Simulation summary

crystal  space group  system  method  result
Hf₂W  Cmmm  uniaxial strain ε = +1.2% along [010]  DFT-PBEsol  lattice constant a 3.277 Å; lattice constant b 14.57 Å; lattice constant c 4.786 Å; density 15.72 g/cm³; mean distance to the nearest neighbour 2.812 Å; shortest distance from W to its first shell of neighbours 2.639 Å
ordered Sr₀.₅Ca₀.₅Cd₂Bi₂  P2/m  +1.5% isotropic strain within the (001) plane  DFT-PBEsol  lattice constant a 7.834 Å; lattice constant b 4.877 Å; lattice constant c 8.173 Å; density 7.516 g/cm³; mean distance to the nearest neighbour 3.026 Å; shortest distance from Bi to its first shell of neighbours 2.951 Å